Calculated properties

compound; space group; system; theory; remark; result
strontium- and hafnium-codoped wurtzite GaN, with 12.5% and 12.5% of cation sites occupied, respectively; -; σ = 0, Ga36Sr6Hf6N48 SQS (one configuration), lowest path found for P reversal of 48 f.u., no constraint on the path; r2SCAN+rVV10; -; "saddle-point volume per cation site 25.73 Å^3; c/a (TS) 1.590; theoretical VBM–CBM gap (at the transition state) 1.39 eV"
abstraction reaction CH3 + Sn(N(CH3)2)4 → Sn(CH3NCH2)(N(CH3)2)3 + CH4 (gas phase); -; -; transition-state theory with Eckart tunneling on ωB97M-V//ωB97X-D3(BJ); -; "log₁₀ of the rate coefficient in cm³ molecule⁻¹ s⁻¹ at 100 °C in the high-pressure limit -16.7; log₁₀ of the rate coefficient in cm³ molecule⁻¹ s⁻¹ at 200 °C in the high-pressure limit -15.9; log₁₀ of the rate coefficient in cm³ molecule⁻¹ s⁻¹ at 300 °C in the high-pressure limit -15.3; log₁₀ of the rate coefficient in cm³ molecule⁻¹ s⁻¹ at 400 °C in the high-pressure limit -14.8"
amorphous Ga-Zn oxide (Ga:Zn = 2:1); -; "O atom (bonded to 2 Ga and 2 Zn; 2.73 Å from the defect) at an O vacancy holding one H (charge +1; as H on metal; the missing O was bonded to 2 Ga and 1 Zn; nearest metals Ga at 1.6 Å, Zn at 1.9 Å, Ga at 2.1 Å, Zn at 3.4 Å and Zn at 3.7 Å)"; HSE06 on r2SCAN geometries; "such values missed their lab check; a learned potential made the glass"; oxygen-17 quadrupolar coupling C_Q 5.74 MHz
β-gallium(III) oxide; C2/m; Te_O, charge +1, spin 1/2, on the O site with 3 Ga at a mean 1.91 Å, about Cs symmetry, nucleus: Ga with 5 O at 1.90 to 2.14 Å and 1 Te at 2.53 Å, 2.53 Å from the atom with the most spin, mean of 2 alike; HSE06; "this charge is never the stable one; the isotropic part lacks core polarization"; "⁶⁹Ga A-tensor eigenvalue of least magnitude 18.0 MHz; intermediate-magnitude principal value of the ⁶⁹Ga hyperfine tensor 18.6 MHz; ⁶⁹Ga A-tensor eigenvalue of largest magnitude 31.5 MHz"
interstitial H in amorphous In2O3 (in cells of 150 atoms); -; 15 sampled electron trap sites, EF at the CBM; HSE06 (relaxed in HSE06); "a learned potential made the glass; not checked against measurements"; proportion of sites with a stable charge of +1 100 %
amorphous In-Ga-Zn oxide (In:Ga:Zn = 2:1:1); -; "In atom (bonded to 5 O; 2.97 Å from the defect) at an O vacancy with one H 2.2 Å away (charge -1; as H on metal; the missing O was bonded to 1 In and 2 Ga; the metals nearest to the vacant site are Ga at 1.0 Å, Ga at 1.8 Å, In at 2.7 Å, In at 3.0 Å and Zn at 3.4 Å)"; r²SCAN; "not checked against measurements; a learned potential made the glass; metals trap two of the electrons, and in HSE06 such forms are almost never as stable as charge +1; without the cell's charged background, about 0.2 eV higher per unit of positive charge; with the core hole its sign may differ"; "initial-state indium 1s core-electron binding energy minus its mean value in the film without defects 0.36 eV; defect-induced initial-state shift in the In 1s binding energy of the same atom -0.03 eV"
surface reaction Ta(CH3)(NH)Cl* → Ta(NH)Cl* + CH3* on the N termination of ε-phase TaN(10-11); -; -; RPBE//rev-vdW-DF2; -; activation barrier relative to the adsorbed reactant 0.71 eV
SiF3–Si(SiH3)(GeH3)2 molecule in water; -; initial state, bond at the dash not yet attacked; ωB97M-V/SMD//B3LYP-D4; -; "Wiberg bond index of the Si–Si bond to the leaving group 0.93; net atomic charge of the silicon centre from intrinsic atomic orbitals 1.71 e; q_IAO(leaving Si) -0.20 e; orbital energy of the HOMO -9.778 eV; E(LUMO) (may correspond to a diffuse state) 0.845 eV"
amorphous InGaZnO_x (In/Ga/Zn molar ratio 3/2/1); -; "Ga atom (neighbours O at 1.79, 1.83 and 1.90 Å; H at 1.68 Å; nearest metal Ga at 2.89 Å; 1.68 Å from the defect) at an O vacancy holding one H (charge +1; as H on metal; the missing O was bonded to 2 In and 2 Ga; nearest metals Ga at 1.8 Å, Ga at 2.1 Å, In at 2.5 Å, In at 2.6 Å and In at 3.6 Å)"; r²SCAN; "such values missed their lab check; a learned potential made the glass"; "⁷¹Ga quadrupole coupling C_Q (eQV_zz/h) -25.4 MHz; asymmetry parameter η of the electric field gradient tensor 0.52"
O-covered Mo(110) (0.50 ML, threefold sites, 2×1); -; "N atom (in C3H8N; bonded to 2 C, and to 2 Mo of the surface) of reacted Zr(NEtMe)4 (split into C9H24N3Zr (on Mo and O) and C3H8N (on Mo)), surface coverage 0.55 nm⁻²"; PBEsol ΔSCF on r2SCAN+rVV10 geometries; "not checked against measurements; other products may be lower"; core-level N 1s binding-energy shift (relative to N bonded to 2 C and Zr in gaseous Zr(NEtMe)4, after adding the adsorbate-free surface's work function) 0.69 eV
aqueous Si-O scission with H3PO4 as the etching species (SiF3-OSi(OH)3 cluster for SiO2); -; plus 4 explicit H2O, etchant conc. 1 M, proceeding associatively; PBE0-D3(BJ)/SMD//B3LYP-D4; "this method missed its lab check; the vibrations don't confirm a saddle"; G_rel of the 5th TS (Si-O bond scission, T = 25 °C, referenced to separated reactants) 42.1 kJ/mol
silicon-I; -; Se_Si–Ni_i pair, charge +1, spin 1/2, about Cs symmetry, nucleus: Si with 3 Si at 2.33 to 2.34 Å and 1 Se at 2.49 Å, with the most spin; HSE06; "probably depends on the cell's size; the isotropic part lacks core polarization"; "²⁹Si A-tensor principal component of least magnitude -14.1 MHz; median-magnitude eigenvalue of A(²⁹Si) -14.6 MHz; largest-magnitude principal component of A(²⁹Si) -59.7 MHz"
the reaction N2H4* → NH2NH* + H* on Ir(111) precovered with 2.5 Me-amd per nm²; -; 1.61 nm² cell, Me-amd: N,N'-dimethylacetamidinate; optB88-vdW//rev-vdW-DF2; "the same calculation in rev-vdW-DF2 missed its lab check on clean surfaces' barriers; any barrier to entering the layer is left out"; ETS − E(gas-phase reactant) -0.50 eV
tetragonal ZrO2 (zirconium dioxide); P4_2/nmc; (101) face, tetragonal structure, 17.8 Å slab, relaxed in the 1×1 cell, cut between atomic planes 1.17 Å apart, with O outermost on both sides, for the outermost O atom; r²SCAN; -; "atomic displacement along the outward surface normal from the bulk-truncated position -0.08 Å; in-plane displacement from the bulk position 0.12 Å; q_Bader -1.34 e; shortest O-Zr interatomic distance 2.043 Å"
a free-standing (111) film of 6 cation layers cut from polar orthorhombic (Pca21) ZrO2; -; polar axis c, with 1 × (OH⁻ added on the positive face and H⁺ added on the negative face), doped with 1 Sr for Zr and 1 O vacancy per 46 Å² cell, dopants in the middle layers; r2SCAN+rVV10; "not checked against measurements; the doped film is only metastable; sensitive to the arrangement of H; the k-mesh can miss a band edge"; "ionization energy at the positive polar face 6.52 eV; ionisation energy I of the surface with negative bound charge 5.96 eV; EA (positive polar face) 2.65 eV; electron affinity of the negative polar surface 2.08 eV; theoretical VBM–CBM gap (counting any surface states) 3.88 eV"
sapphire (aluminum oxide); -; Ga_Al–N_O pair, most stable configuration of each charge state; r²SCAN; "the spin is unsure; not checked against measurements"; "lowest principal value of the elastic dipole tensor for q = +1, EF = E_VBM (positive = expansive) 4.0 eV; P2 (principal elastic dipole components ordered P1 ≤ P2 ≤ P3, positive = expansive), q = +1, EF = E_VBM 12.0 eV; largest principal value of the elastic dipole tensor in charge state +1 with the Fermi level at the VBM (positive for lattice expansion) 15.1 eV"
bare (-111) surface of monoclinic HfO2; -; "Cl atom (in Cl3Si; bonded to Si; one of 2 alike) of the adsorbed product of the step SiCl4 → SiCl3* + Cl*, surface coverage 0.76 nm⁻²"; r2SCAN ΔSCF on r2SCAN+rVV10 geometries; "not checked against measurements; the product may have lower forms"; "chemical shift ΔEb of the chlorine 2p3/2 binding energy relative to chlorine bonded to silicon in SiCl4 vapour -1.08 eV; initial-state component of the Cl 2p3/2 binding energy shift with respect to Cl bound to Si in gaseous SiCl4 -0.09 eV; Cl 2p3/2 BE shift due to final-state effects, referenced to Cl bound to Si in SiCl4 vapor -0.99 eV"
η2-CuAl(001) (Al/Cu-terminated, axes b < c < a) with a NO adlayer; -; surface cell area 1.23 nm²; RPBE//rev-vdW-DF2; not checked against measurements; average adsorption energy per adsorbate at a coverage of 0.8 nm⁻² (negative if bound) -1.79 eV
MgZnO2 (Pmc21) with Al on 3.12% of the Zn sites (6.6×10²⁰ cm⁻³); -; ordered alloy, periodic array of neutral dopants, at the undoped r2SCAN lattice; r²SCAN; not checked against measurements; difference in Fermi level depth in the conduction band (with SOC minus without, undoped host, rigid bands, equal electron count) 0.000 eV
Au_4/F-TiN(111) (full F layer on the next N sites); -; lowest-energy geometry found, no chemical reaction with the support; GGA-PBEsol; "the same calculation in r2SCAN+rVV10 missed its lab check; the intact adatom is only metastable; a larger cell may hold a lower, longer shape; rests on an intact structure that is metastable against reacting with the surface; an idealized termination"; "energy per atom to break the cluster up completely into isolated adatoms on the surface 1.50 eV; reaction energy for cluster(N) → cluster(N−1) + isolated adatom, all adsorbed 2.39 eV"
amorphous gallium zinc oxide with an atomic Ga:Zn ratio of 5:1; -; O atom (neighbours Ga at 1.83 Å (which has 4 O), Ga at 1.83 Å (4 O), Ga at 1.98 Å (5 O)), defect-free, melt-quenched sample 7; HSE06 ΔSCF on r2SCAN geometries; "not checked against measurements; a learned potential made the glass"; ΔBE(O 1s) relative to the O mean in the defect-free film 0.36 eV
gaseous AsCl2(NEtMe); -; name: dichloro(ethylmethylamino)arsine; binary-encounter-Bethe (BEB) theory on G0W0 levels//ωB97X-D3(BJ); not checked against measurements; "total electron ionization cross section at 70 eV 21.8 Å²; total electron ionization cross section at 100 eV 20.9 Å²; total electron ionization cross section at 200 eV 16.2 Å²; total electron ionization cross section at 500 eV 9.32 Å²; total electron ionization cross section at 1000 eV 5.60 Å²"
H3PO4-mediated Si–N bond hydrolysis in SiF3–NHSi(CH3)3 (SiCN cluster model) in water; -; plus 3 explicit H2O, etchant conc. 1 M, proceeding associatively; r2SCAN-D4/SMD//B3LYP-D4; this method missed its lab check; "relative Gibbs energy of intermediate 3 (adduct, 25 °C, separated reactants = 0) -42.1 kJ/mol; G(TS4) − G(separated reactants), Si-O breaks, 2 H transfers, 25 °C 11.4 kJ/mol; free energy of the adduct INT4 relative to the isolated reactants at 25 °C -9.2 kJ/mol; G_rel of the 5th TS (Si-N bond scission, T = 25 °C, referenced to separated reactants) 6.2 kJ/mol; G_rel of the product complex (25 °C, reference: infinitely separated reactants) -60.7 kJ/mol"
InAlP2; P-4m2; Ta on In's site; DD-RSH-CAM; -; "closest tantalum–phosphorus distance, charge state -1 2.45 Å; Ta displacement from the ideal lattice site, charge state -1 0.02 Å"